Computed values

Task: estimate the r2SCAN on HSE06 geometries result for calcium replacing aluminum next to scandium replacing aluminum (Ca_Al–Sc_Al) in wurtzite aluminum nitride in #186 (charge 0, spin 1/2, about C1 symmetry, nucleus: Al with 4 N at 1.86 to 1.90 Å, 1.9 Å from the atom with the most spin) (remark: the isotropic part lacks core polarization).
Answer: isotropic ²⁷Al hyperfine coupling a -25.9 MHz and axial ²⁷Al hyperfine coupling b (A∥ = a + 2b) 0.53 MHz

Q: What does r2SCAN on HSE06 geometries give for an aluminum-site vacancy next to an interstitial hydrogen atom (V_Al–H_i) in theta-aluminum oxide (charge +1, spin 3/2, on the Al site with 4 O at a mean 1.77 Å, about Cs symmetry, nucleus: Al with 6 O at 1.84 to 1.96 Å, part of the defect, 3.49 Å from the atom with the most spin) (remark: the isotropic part lacks core polarization)?
A: The isotropic ²⁷Al hyperfine coupling a is -16.7 MHz and the axial ²⁷Al hyperfine coupling b (A∥ = a + 2b) is 0.28 MHz.